Calculated properties

When PbS (space group Fm-3m) (on the lattice of BaS) is calculated with PBEsol, the calculated band gap is 0.8 eV. Measurements on unstrained PbS (NaCl type, Fm-3m) find a band gap of 0.42 eV (300 K, direct).
When NaKO (space group F-43m) is calculated with HSE06@PBE, the calculated band gap is 3.1 eV.
We ran r2SCAN on NaY2CuS4 (space group Cmcm) (+1.5% uniaxial strain along [001]) and found that its calculated band gap is 1.2 eV.
When Al4AsIn4P4Sb3 (space group R3m) (-1% (0001) biaxial strain) is calculated with LDA, the calculated band gap is 0.2 eV.
When AuBr2Cu (space group R3m) (P = 1.5 GPa) is calculated with PW91 (remark: doubtful: the gap is so narrow that the bands may be crossed or inverted), the calculated band gap is 0.1 eV.
We ran PBE0@PBE on Al4S3Se (space group P3m1) and found that its calculated band gap is 2.7 eV.
We ran GW (G₀W₀@PBE) on GeSi3 (space group P3m1) (+1.6% uniaxial strain along [0001]) and found that its calculated band gap is 0.9 eV.
We ran B3LYP on N2OTi2 (space group Cmc2_1) (lattice fixed to that of Ge2N2O) and found that its calculated band gap is 3.5 eV.
We ran PBEsol on WC-type NbN (space group P-6m2) (at 12 GPa) and found that its calculated band gap is 0.0 eV. When NbN (phase not stated) at ambient pressure is measured, the band gap is 0 eV (a metal, no gap).
We ran MS2 on W2MoGe3Si3 (space group I4mm) and found that its calculated band gap is 0.0 eV.
When VWO5 (space group I4mm) is calculated with LAK, the calculated band gap is 0.0 eV.
We ran AM05 on Si2CO6 (space group C2) and found that its calculated band gap is 6.2 eV.
We ran HSE03 on FeSe2TaTe2 (space group P-6m2) and found that its calculated band gap is 0.0 eV.
When 1T-platinum diselenide (space group P-3m1) (-1% (0001) biaxial strain) is calculated with rev-vdW-DF2, the calculated band gap is 0.0 eV. When PtSe2 (1T, P-3m1) is measured, the band gap is 0.62 eV (film, bilayer, scanning tunneling spectroscopy).
When C2PbSi (space group P3m1) is calculated with PBE, the calculated band gap is 0.3 eV.
We ran PBE on BrNbSb (space group P-6m2) and found that its calculated band gap is 0.0 eV.